Simulation summary

Within r2SCAN+rVV10, monoclinic (P21/c) ZrO2 (clamped to the polar phase's (001) plane at -3% biaxial strain, in its own lowest orientation) is found to have a mean q$_{B}$(Zr) of 2.67 e and a mean q$_{B}$(O) of -1.34 e.